{"compound": "surface reaction SiHCl* → SiCl* + H* on the Si-terminated MnP-type RhSi(011) surface (axes b < a < c)", "method": "harmonic transition-state theory on RPBE//rev-vdW-DF2", "log10 of the forward rate coefficient in s⁻¹ at 200 °C": 9.9, "log10 of the forward rate coefficient in s⁻¹ at 300 °C": 10.5, "log10 of the forward rate coefficient in s⁻¹ at 400 °C": 10.9, "log10 of the reverse rate constant in s⁻¹ at 300 °C, per site at unit coverages": 9.0}
{"compound": "sinoite (N2OSi2)", "system": "O vacancy defect (Vac_O), total spin moment of 0 μB in the 0 charge state and 1 μB in the -1 charge state", "method": "hybrid DFT (HSE06)", "remark": "such values missed their lab check", "photoluminescence linewidth at 0 K for recombination of a valence-band hole with the defect in charge state -1 [eV]": 0.67}
{"compound": "third transition state in the aqueous cleavage of the Si-O bond of Si(NH2)3-OSiH3 (a cluster model of silicon oxynitride) by acid hydrolysis with H3O⁺", "system": "3 further explicit waters, etchant at 1 mol/L, associative path; at this point: Si-O forms and 2 H transfers", "method": "B3LYP-D4/C-PCM", "Si-O bond distance (bond to the leaving group) [Å]": 1.704, "imaginary frequency (absolute value) [cm-1]": 1057, "Si···O distance for the bond being formed [Å]": 1.977, "angle between the forming bond and the leaving-group bond [°]": 179}
{"compound": "BaNiSn3", "space_group": "I4mm", "system": "r2SCAN structure", "method": "PBEsol + Boltzmann transport with a constant mean free path", "remark": "the same calculation in r2SCAN missed its lab check", "weak-field ordinary Hall coefficient at 295 K with the magnetic field along the a axis [×10⁻¹⁰ m³/C]": 1.24, "low-field ordinary Hall coefficient RH at 295 K for B ∥ c [×10⁻¹⁰ m³/C]": 3.32, "directionally averaged low-field Hall coefficient R0 at T = 295 K [×10⁻¹⁰ m³/C]": 1.93}
{"compound": "bare cubic TaN(100), distorted", "system": "surface Ta atom (bonded to 5 N, and to 2 C of the adsorbate; 0.6 Å below the adsorbate-free surface's top heavy atom) beside intact adsorbed aniline, coverage 0.65 per nm²", "method": "r²SCAN on r²SCAN+rVV10 geometries", "remark": "the thin slab distorts; the surface is metastable, as it has a lower form", "Bader effective charge of tantalum in the ground state [e]": 1.84, "Bader charge on Ta in the core-hole state, including the charge of the hole [e]": 1.35}
{"compound": "gas-phase reaction Rh(acac)3 → Rh(acac)2(CH3) + CH3C(O)CHCO", "system": "acac: acetylacetonate", "method": "PBE0-D3(BJ)", "remark": "the same calculation in ωB97M-V missed its lab check on main-group barriers; a bond opens before this saddle, over an unknown barrier", "ΔH‡ at 298 K for one step [kJ mol⁻¹]": 240.2, "activation entropy at 298 K and 1 bar (one step) [J/(mol K)]": 12}
{"compound": "splitting of surface-bound CH2CCHC(CH2)O into surface-bound CH2CCHCCH2 and one oxygen adatom on the nickel/silicon-terminated (010) face of NiSi (b the shortest axis, c the longest)", "method": "RPBE//rev-vdW-DF2", "remark": "not checked against measurements", "reaction energy at infinite separation of the adsorbed species [eV]": -0.94}
{"compound": "Sn ad-cluster of 5 atoms on W(110)", "system": "putative global minimum, unreacted with the surface", "method": "DFT-PBEsol", "remark": "the same calculation in r2SCAN+rVV10 missed its lab check; the program warned about an electronic state", "Eb = (E_slab + n E_atom − E_cluster/slab)/n [eV]": 4.88}
{"compound": "4H-SiC", "space_group": "P63mc", "system": "vacancy of Si next to interstitial H, 4H polytype, charge -2, spin 1/2, on the quasi-cubic site of Si, about C1 symmetry", "method": "PBEsol on HSE06 geometries", "total spin-up minus spin-down population of the C atoms [electrons]": 0.90, "total spin-up minus spin-down population of the H atoms [electrons]": 0.02, "total spin-up minus spin-down population of the Si atoms [electrons]": 0.08}
{"compound": "dissociative (e,2e) reaction of gas-phase MoOClBr leading to neutral MoClBr and the O⁺ ion", "method": "r²SCAN-D4//ωB97X-D3(BJ)", "remark": "not checked against measurements", "thermochemical onset at 0 K [eV]": 20.45}
{"compound": "freestanding HfO2 membrane with (111) faces and 5 cation layers, derived from the polar oIII polymorph (Pca2_1)", "system": "polar axis: c, adsorbed HF: 4 per face, cell area: 45 Å²", "method": "r²SCAN+rVV10", "remark": "not checked against measurements; some molecules are loosely bound and turn easily; sensitive to the arrangement of H; the k-mesh can miss a band edge", "ionisation energy of the positively polarised face [eV]": 5.73, "ionization potential of the negatively polarized surface [eV]": 8.36, "electron affinity E_vac − EC on the side with positive bound polarization charge [eV]": 1.96, "electron affinity of the negative polar surface [eV]": 4.59, "calculated Eg (counting any surface states) [eV]": 3.77}
{"compound": "the reaction cyclo[CH2CH2CH2CHCHCH]* → chd* + H* on Si-terminated C49-TiSi2(021) (axes a < c < b)", "system": "chd: 1,3-cyclohexadiene", "method": "harmonic transition-state theory on r²SCAN+rVV10//rev-vdW-DF2", "remark": "the same calculation in rev-vdW-DF2 missed its lab check on barriers", "log10 of the reverse rate constant in s⁻¹ at 300 °C, per site at unit coverages": 3.7}